SOGGA predicts that a tetragonal MoZr5(101) slab [P4/mmm, no. 123] (d_slab = 6.4 Å) has a WF of 3.41 eV.